Within r²SCAN+rVV10, PbBi4Sb4Se (space group I4) is found to have an average C_abs/V of a small sphere in water (λ = 400–700 nm) of 6.2 μm² per μm³.
Within r²SCAN+rVV10, SnBi8Se (space group R3m) is found to have an average C_abs/V of a small sphere in water (λ = 400–700 nm) of 8.0 μm² per μm³.
tsumoite (bismuth monotelluride) was studied in r²SCAN+rVV10, where its average C_abs/V of a small sphere in water (λ = 400–700 nm) equals 6.4 μm² per μm³.
Within GGA-PBEsol, Ca8Pd (space group Fm-3m) (wavelength: 633, thickness: 10) is found to have an average C_abs/V of a small sphere in water (λ = 400–700 nm) of 67.2 μm² per μm³, an average C_abs/V of a small sphere in water (λ = 700–1350 nm) of 5.9 μm² per μm³ and a mean imaginary relative permittivity ε″ due to interband transitions in the 800–2500 nm range of 25.9.
Within r2SCAN meta-GGA, Nb2VMo2ReAl2 (space group C2) (wavelength: 633, thickness: 10) is found to have an average C_abs/V of a small sphere in water (λ = 400–700 nm) of 9.2 μm² per μm³, an average C_abs/V of a small sphere in water (λ = 700–1350 nm) of 3.7 μm² per μm³ and a mean imaginary relative permittivity ε″ due to interband transitions in the 800–2500 nm range of 58.7.
Within GGA-PBEsol, CdIn (space group Pm-3m) (wavelength: 633, thickness: 10) is found to have an average C_abs/V of a small sphere in water (λ = 400–700 nm) of 2.8 μm² per μm³, an average C_abs/V of a small sphere in water (λ = 700–1350 nm) of 0.6 μm² per μm³ and a mean imaginary relative permittivity ε″ due to interband transitions in the 800–2500 nm range of 59.5.
LiCuMn5Te8 (space group P3m1) (wavelength: 633, thickness: 10) was studied in r2SCAN meta-GGA, where its average C_abs/V of a small sphere in water (λ = 400–700 nm) equals 15.7 μm² per μm³, its average C_abs/V of a small sphere in water (λ = 700–1350 nm) equals 14.3 μm² per μm³ and its mean imaginary relative permittivity ε″ due to interband transitions in the 800–2500 nm range equals 21.0.
Pr2RuCd4 (space group P4/nmm) was studied in r2SCAN meta-GGA, where its average C_abs/V of a small sphere in water (λ = 400–700 nm) equals 12.4 μm² per μm³.
FeSi-type cobalt monosilicide was studied in r2SCAN meta-GGA, where its average C_abs/V of a small sphere in water (λ = 400–700 nm) equals 11.0 μm² per μm³.
Within GGA-PBEsol, Rh2Ir (space group R-3m) (wavelength: 633, thickness: 10) is found to have an average C_abs/V of a small sphere in water (λ = 400–700 nm) of 6.6 μm² per μm³, an average C_abs/V of a small sphere in water (λ = 700–1350 nm) of 1.7 μm² per μm³ and a mean imaginary relative permittivity ε″ due to interband transitions in the 800–2500 nm range of 92.1.
Within r2SCAN meta-GGA, Sr4MgPd (space group F-43m) (wavelength: 633, thickness: 10) is found to have an average C_abs/V of a small sphere in water (λ = 400–700 nm) of 43.7 μm² per μm³, an average C_abs/V of a small sphere in water (λ = 700–1350 nm) of 6.7 μm² per μm³ and a mean imaginary relative permittivity ε″ due to interband transitions in the 800–2500 nm range of 35.2.
Within r²SCAN+rVV10, PbBi8Se (space group Imm2) is found to have an average C_abs/V of a small sphere in water (λ = 400–700 nm) of 8.5 μm² per μm³.
Within r2SCAN meta-GGA, Ba4RuSi (space group P4/nmm) (wavelength: 633, thickness: 10) is found to have an average C_abs/V of a small sphere in water (λ = 400–700 nm) of 35.2 μm² per μm³, an average C_abs/V of a small sphere in water (λ = 700–1350 nm) of 10.0 μm² per μm³ and a mean imaginary relative permittivity ε″ due to interband transitions in the 800–2500 nm range of 24.4.
Within r2SCAN meta-GGA, MgSc5Ti13N20 (space group P1) (wavelength: 633, thickness: 10) is found to have an average C_abs/V of a small sphere in water (λ = 400–700 nm) of 16.1 μm² per μm³, an average C_abs/V of a small sphere in water (λ = 700–1350 nm) of 17.8 μm² per μm³ and a mean imaginary relative permittivity ε″ due to interband transitions in the 800–2500 nm range of 24.2.
Within r²SCAN+rVV10, Ni2RhIr2 (space group C2/m) (wavelength: 633, thickness: 10) is found to have an average C_abs/V of a small sphere in water (λ = 400–700 nm) of 7.9 μm² per μm³, an average C_abs/V of a small sphere in water (λ = 700–1350 nm) of 1.8 μm² per μm³ and a mean imaginary relative permittivity ε″ due to interband transitions in the 800–2500 nm range of 106.7.
Ca4ZrIr (space group P4/nmm) (wavelength: 633, thickness: 10) was studied in GGA-PBEsol, where its average C_abs/V of a small sphere in water (λ = 400–700 nm) equals 37.2 μm² per μm³, its average C_abs/V of a small sphere in water (λ = 700–1350 nm) equals 9.8 μm² per μm³ and its mean imaginary relative permittivity ε″ due to interband transitions in the 800–2500 nm range equals 24.4.